First-principles data

We ran DD-PBE0 on hydrogen interstitial defect in a-In-Hf-O, In/Hf = 5/1 (155-atom supercell, sample 4) (remark: a learned potential made the glass; the activation energy is too high, to judge by measurements on In-Ga-Zn oxides) and found that its long-range migration barrier from the lowest-energy site, charge state +1 is 1.37 eV. When sulfur solute at the Σ11[1-10](113) symmetrical tilt grain boundary in face-centered cubic silver (0.70 nm² per solute atom) is calculated with r2SCAN (remark: only its sign was checked against measurements), the effect of solute on work of separation, per solute atom, Rice-Wang (positive = cohesion-enhancing, negative = embrittling), ground-state solute site on either fracture surface is -1.26 eV and the ΔW$_{sep}$ per unit area with the solute on its preferred fracture surface, at the most stable site is -0.29 J m⁻². We ran r²SCAN+rVV10 on a Si dangling bond (backed by two Si and one Ge, a centre of the Pb family) near the interface of SiO$_2$/Si$_{0.5}$Ge$_{0.5}$(001) strained to Si (0.9 Å into the Si0.5Ge0.5 from interface 1, total charge 0, reaction: Si-H + H′2 → Si-H′ + HH′) (remark: one path at one site in one model; the products have a lower arrangement; the same calculation in HSE06 missed its lab check) and found that its product-state energy referenced to the isolated neutral passivated defect and gaseous H$_2$ is 0.06 eV. We ran LDA on PBEsol geometries on randomly placed Zr atoms on Al sites in Ni-Al compound NiAl (No. 221) (defect-to-lattice-site ratio 11.8:100, corresponding to 24% of the aluminum positions) and found that its Fermi-level DOS per atom is 0.52 states/(eV atom).